{"formula": "Cu(111) (clean surface)", "case": "reaction RuO4 → RuO3* + O* at a full inhibitor layer of butyltrihydroxysilane (bound by Si(nBu)(OH)3 → SiC4H11O3* + ½ H2; 5.4 per nm²), slab cell with a surface area of 1.48 nm²", "xc": "r2SCAN+rVV10", "remark": "not checked against measurements; a higher saddle may lie on the way; from a constrained structure, not a true saddle; the inhibitors move aside, over an unknown barrier; the reference layer relaxed to a lower form", "transition-state energy referenced to the reactants at infinite separation [eV]": 1.31, "ΔE‡ (from the adsorbed state) [eV]": 1.88, "transition-state energy difference between the inhibited and uninhibited surfaces (inhibited − uninhibited, each at its best site) [eV]": 4.12}
{"formula": "Co(0001) (clean surface)", "case": "reaction MoCl5 → MoCl5* (between the inhibitors) at a full inhibitor layer of butylphosphonic acid (bound by BuPO3H2 → PC4H10O3* + ½ H2; 5.4 per nm²), less one molecule per cell,, slab cell with a surface area of 1.47 nm²", "xc": "rev-vdW-DF2//r2SCAN+rVV10", "remark": "not checked against measurements; the adsorbed precursor is ionized, so this holds only at about one per cell; the inhibitors move aside, over an unknown barrier; the top may be a constrained point on the way into the layer", "ΔE‡ (from the adsorbed state) [eV]": 1.46}
{"formula": "clean, unfunctionalized surface of amorphous HfO2", "case": "tetrakis(dimethylamido)hafnium adsorbed on a full inhibitor layer of butanethiol (bound by BuSH → C4H9S* + H*; 0.8 per nm²), slab cell with a surface area of 1.19 nm²", "xc": "transition-state theory on ωB97M-V//r2SCAN+rVV10", "remark": "not checked against measurements; one patch of a glass that a learned potential made; with estimated vibrations", "Arrhenius desorption activation energy of the intact molecule at 250 °C [eV]": 3.53, "base-10 logarithm of the rate constant for desorption of the intact molecule in s⁻¹ at 150 °C": -19.5, "base-10 logarithm of the rate constant for desorption of the intact molecule in s⁻¹ at 250 °C": -11.4, "base-10 logarithm of the rate constant for desorption of the intact molecule in s⁻¹ at 350 °C": -6.0}
{"formula": "bare Ru(10-10)", "case": "reaction Hf(NMe2)4 → C8H23HfN4* + H* (by C-H scission; Hf(NMe2)4 = tetrakis(dimethylamido)hafnium) at a full inhibitor layer of aniline (bound by aniline → C6H6N* + ½ H2; 3.3 per nm²), less one molecule per cell,, 0.92 nm² cell", "xc": "optB88-vdW//r2SCAN+rVV10", "remark": "not checked against measurements; crowded by its periodic images; its electronic state is in doubt; r2SCAN+rVV10's magnetism here may be an artefact", "ΔE‡ (from the adsorbed state) [eV]": 0.89}
{"formula": "hydroxylated hexagonal La2O3(0001) (10.0 OH/nm²)", "case": "HfCl4 adsorbed on a full inhibitor layer of butanethiol (bound by BuSH + OH* → C4H9S* + H2O; 5.8 per nm²), less one molecule per cell,, 1.20 nm² surface unit cell, gas-phase pressure of 10 Pa", "xc": "transition-state theory on HSE06-D3(BJ)//r2SCAN+rVV10", "remark": "not checked against measurements; the slab has a lower form; the surface has many forms, and lower ones may exist; with estimated vibrations", "log10 θeq of the intact molecule at 250 °C, neglecting reactions": -7.1}
{"formula": "bare cubic TaN(100), distorted", "case": "inhibitor layer of bis(dimethylamino)dimethylsilane (bound by SiMe2(NMe2)2 → SiC4H12N* + C2H6N*), 1.54 nm² cell", "xc": "RPBE//r2SCAN+rVV10", "remark": "r2SCAN+rVV10 missed its lab check on layers' densities and losses; its electronic state is in doubt", "saturation coverage θ_sat (filled until no sites remain or further molecules gain over 0.7 eV less than the first) [molecules per nm²]": 0.6}
{"formula": "W(110)-(2×1)-O (0.5 ML, threefold hollow sites)", "case": "HfCl4 adsorbed on a full inhibitor layer of butanethiol (bound by BuSH → C4H9S* + ½ H2; 5.3 per nm²), slab cell with a surface area of 1.70 nm²", "xc": "optB88-vdW//r2SCAN+rVV10", "remark": "not checked against measurements", "energy change on adsorption of the intact molecule (negative if bound) [eV]": -0.51}
{"formula": "a-Si3N4 with 4.3 F/nm² and 4.3 NH/nm²", "case": "reaction N-H* + Hf(NEtMe)4 → N-Hf(NEtMe)3* + HNEtMe (Hf(NEtMe)4 = tetrakis(ethylmethylamido)hafnium), slab cell with a surface area of 1.16 nm²", "xc": "optB88-vdW//r2SCAN+rVV10", "remark": "r2SCAN+rVV10 missed its lab check on barriers; crowded by its periodic images; its edge-sharing tetrahedra may be unusually reactive; one patch of a glass that a learned potential made; the slab has a lower form", "ΔE‡ (from the adsorbed state) [eV]": 0.64, "transition-state energy referenced to the reactants at infinite separation [eV]": -0.89}
{"formula": "hydroxylated rutile SnO2(110) surface, terminal OH density 4.7 nm⁻² and bridging OH density 4.7 nm⁻²", "case": "MoCl5 adsorbed, 1.29 nm² surface unit cell, gas-phase pressure of 10 Pa", "xc": "transition-state theory on optB88-vdW//r2SCAN+rVV10", "remark": "not checked against measurements; includes a surface proton's move; sensitive to the slab's thickness", "log10 θeq of the intact molecule at 250 °C, neglecting reactions": 0.0}
{"formula": "dried a-SiO2 with strained, exposed Si sites and 1.4 free OH/nm²", "case": "reaction [C2H6N]* + Ru(EtCp)2 → EtCp* + [C2H6N]Ru(EtCp) (Ru(EtCp)2 = bis(ethylcyclopentadienyl)ruthenium) at a full inhibitor layer of (dimethylamino)trimethylsilane (bound by SiMe3(NMe2) → SiC3H9* + C2H6N*; 0.7 per nm²), slab cell with a surface area of 1.45 nm²", "xc": "optB88-vdW//r2SCAN+rVV10", "remark": "not checked against measurements; one patch of a glass that a learned potential made; the slab has a lower form", "final-state energy with products adsorbed, relative to reactants at infinite separation [eV]": 1.60, "net reaction energy with reactants and products at infinite separation [eV]": 2.80}
{"formula": "clean (100)-oriented TiN surface", "case": "diethylzinc adsorbed on a full inhibitor layer of aniline (bound by aniline → C6H6N* + ½ H2; 4.5 per nm²), less one molecule per cell,, slab cell with a surface area of 1.78 nm²", "xc": "transition-state theory on r2SCAN+rVV10", "remark": "not checked against measurements; its electronic state is in doubt; with estimated vibrations", "Arrhenius desorption activation energy of the intact molecule at 250 °C [eV]": 0.90, "lg(A/s⁻¹) for desorption of the undissociated molecule, T = 250 °C": 17.0, "base-10 logarithm of the rate constant for desorption of the intact molecule in s⁻¹ at 150 °C": 6.2, "base-10 logarithm of the rate constant for desorption of the intact molecule in s⁻¹ at 250 °C": 8.3, "base-10 logarithm of the rate constant for desorption of the intact molecule in s⁻¹ at 350 °C": 9.7}
{"formula": "a-WO3 surface (4.1 OH nm⁻²) representing the native oxide of tungsten", "case": "H2 adsorbed on a full inhibitor layer of trimethoxy(propyl)silane (bound by Si(nPr)(OMe)3 + H* → SiC5H13O2* + CH4O; 2.0 per nm²), 1.46 nm² surface unit cell, gas-phase pressure of 10 Pa", "xc": "transition-state theory on ωB97M-V//r2SCAN+rVV10", "remark": "r2SCAN+rVV10 missed its lab check on layers' densities and losses; one patch of a glass that a learned potential made", "log10 θeq of the intact molecule at 250 °C, neglecting reactions": -7.5}
{"formula": "Cu(111) (bare) versus the hydroxylated monoclinic ZrO2(-111) surface (4.5 bridging OH groups per nm²)", "case": "initial uptake of dimethylbis(methylcyclopentadienyl)hafnium with no inhibitor, precursor pressure of 10 Pa", "xc": "transition-state theory on optB88-vdW//r2SCAN+rVV10 (no better than guessing on published processes)", "remark": "r2SCAN+rVV10 missed its lab check on sticking probabilities; first steps on ideal surfaces, not a film's selectivity; the limits are for a further step that takes 1 s or no time; this approach missed its lab check on selectivity; uptake on Cu(111) may be too high", "lower bound on the base-10 logarithm of the uptake rate on Cu(111) relative to ZrO2 at 150 °C": -9.1, "lower bound on the base-10 logarithm of the uptake rate on Cu(111) relative to ZrO2 at 250 °C": -7.9, "lower bound on the base-10 logarithm of the uptake rate on Cu(111) relative to ZrO2 at 350 °C": -6.6, "upper limit of log10 of the uptake rate on Cu(111) over that on ZrO2 at 150 °C": -5.6, "upper limit of log10 of the uptake rate on Cu(111) over that on ZrO2 at 250 °C": -5.5, "upper limit of log10 of the uptake rate on Cu(111) over that on ZrO2 at 350 °C": -4.9}
{"formula": "Mo(110) (clean surface)", "case": "reaction Si(OH)(OtBu)3 → Si(OtBu)3* + OH* (Si(OH)(OtBu)3 = tris(tert-butoxy)(hydroxy)silane) at a full inhibitor layer of butanethiol (bound by BuSH → C4H9S* + ½ H2; 5.9 per nm²), 1.54 nm² surface unit cell, gas-phase pressure of 10 Pa", "xc": "transition-state theory on optB88-vdW//r2SCAN+rVV10", "remark": "not checked against measurements; a structure isn't fully relaxed; a surface atom is drawn up, over an unknown barrier; from a constrained structure, not a true saddle; the final products' energy is unknown; with estimated vibrations", "log10 of the site-normalised net rate (s⁻¹) at 150 °C, parallel reactions not considered": -102.2, "log10 of the site-normalised net rate (s⁻¹) at 250 °C, parallel reactions not considered": -83.4, "log10 of the site-normalised net rate (s⁻¹) at 350 °C, parallel reactions not considered": -70.5}
{"formula": "amorphous MoO3 with 4.1 OH per nm² (a model of molybdenum's native oxide)", "case": "reaction C4H10O3P* + H2O → BuPO3H2 + OH* at a full inhibitor layer of butylphosphonic acid (bound by BuPO3H2 + OH* → PC4H10O3* + H2O; 3.4 per nm²), 1.46 nm² cell", "xc": "optB88-vdW//r2SCAN+rVV10", "remark": "r2SCAN+rVV10 missed its lab check on layers' densities and losses; one patch of a glass that a learned potential made", "net reaction energy with reactants and products at infinite separation [eV]": 1.27}
{"formula": "clean p(2×2)-reconstructed Si0.5Ge0.5(100) surface with asymmetric dimers", "case": "reaction Si3H8 → SiH2(SiH3)* + SiH3*, 1.22 nm² surface unit cell, gas-phase pressure of 10 Pa", "xc": "transition-state theory on rev-vdW-DF2//r2SCAN+rVV10", "remark": "this method missed its lab check on sticking probabilities; a higher saddle may lie on the way; a lower path may exist; an unconfirmed saddle; one random arrangement of the alloy; with estimated vibrations", "log10 of the site-normalised net rate (s⁻¹) at 150 °C, parallel reactions not considered": 2.9, "log10 of the site-normalised net rate (s⁻¹) at 250 °C, parallel reactions not considered": 2.1, "log10 of the site-normalised net rate (s⁻¹) at 350 °C, parallel reactions not considered": 1.5, "log10 of the site-normalised net rate (s⁻¹) at 450 °C, parallel reactions not considered": 0.3}